Simulation summary

DD-RSH-CAM predicts that an interstitial arsenic atom in beta-MoSi2 has an As–Si nearest-neighbour bond length for charge -1 of 2.12 angstrom.
r2SCAN predicts that an arsenic dopant on a nitrogen site in alpha-Si3N4 (P31c, No. 159) (6c Wyckoff site, 3 Si neighbors, mean distance 1.73 Å) has an As–Si nearest-neighbour bond length for charge 0 of 2.14 angstrom, a Δr(As) from the lattice site, q = 0 of 0.75 angstrom, an As–Si nearest-neighbour bond length for charge -2 of 2.16 angstrom and a Δr(As) from the lattice site, q = -2 of 0.61 angstrom.
DD-RSH-CAM predicts that an arsenic dopant on a carbon site in 3C-SiC (F-43m, No. 216) has an As–Si nearest-neighbour bond length for charge +1 of 2.20 angstrom and a Δr(As) from the lattice site, q = +1 of 0.00 angstrom.